crystal	space group	system	theory	remark	distance r(Ir–Si) to the 3 nearest Si atoms adjacent to Ir or to its site before relaxation [Å]	longitudinal force constant between Ir and each of the 3 nearest Si atoms neighboring it or its starting site [eV/Å²]	distance r(Ir–Si) to the 4th nearest Si (counting atoms neighbouring Ir or its site before relaxation) [Å]	longitudinal spring constant between iridium and its 4th nearest silicon atom among the neighbors of its relaxed and initial positions [eV/Å²]
4H-SiC	P63mc	iridium-for-carbon substitution, 4H, C k site, -1 charge state, off-center Ir	HSE	from a small supercell, whose images affect the defect strongly	2.22	15.3	2.25	15.1